First-principles data

methylated a-SiO2 (SiOCH model) with 2.8 Si-CH3 and 1.4 OH per nm², reaction OH* + nPrCOOH → C4H7O2* + H2O (nPrCOOH = butanoic acid), 1.45 nm² periodic slab model
functional: ωB97M-V//r2SCAN+rVV10 with a CCSD(T) cluster correction
remark: r2SCAN+rVV10 missed its lab check on barriers; one patch of a glass that a learned potential made; the slab may have a lower form
transition-state energy (relative to the separated reactants): 0.01 eV

amorphous InGaZnO4 (cooled at 270 K/ps), In atom (bonded to 5 O; to 4 O without the defect; 2.86 Å from the defect) at interstitial H (charge -1; as a hydroxyl; nearest metals Ga at 2.3 Å, Ga at 2.6 Å, In at 2.9 Å, Ga at 2.9 Å and Zn at 3.0 Å)
functional: HSE06 on r2SCAN geometries
remark: such values missed their lab check, which had only other elements; a learned potential made the glass; metals trap two of the electrons, and in HSE06 such forms are almost never as stable as charge +1; includes a lasting rearrangement of the glass
quadrupole coupling C_Q of ¹¹⁵In: 204 MHz